| Compound | Symmetry | Functional | Modulus of rigidity [GPa] | Young's modulus E [GPa] |
|---|---|---|---|---|
| La₂N₂S | C2/c | DFT-r2SCAN | 55 | 137 |
| Co₂PdTe₆ | P3̄1m | r2SCAN+rVV10 | 24 | 63 |
| La₄V₃SiO₁₆ | P4̄m2 | r2SCAN+U | 32 | 89 |
| InAlO₃ | Pnma | r2SCAN+rVV10 | 74 | 193 |
| Nb₂VN₃ | P6̄2m | DFT-r2SCAN | 228 | 556 |
| Li₄Ge | I4/m | r2SCAN+rVV10 | 17 | 43 |
| Li₂Mg₅Ga₄Te₁₂ | P1 | DFT-r2SCAN | 12 | 29 |
| NbBO4 | I41/amd | DFT-r2SCAN | 158 | 399 |